According to HSEsol, Pb substituting for In in Ni3In [P63/mmc] (1 in 6) (remark: doubtful) has a total spin moment per cell of 9.296 Bohr magnetons.